Computed values

optB88-vdW//rev-vdW-DF2 run on surface decomposition of AlClI3* to AlClI2* + I* on the Al termination of NiAl(100) (remark: this method puts whole depositions too far uphill; an adsorbate has partly split) finished: ΔE of reaction with adsorbates at infinite separation = -0.11 eV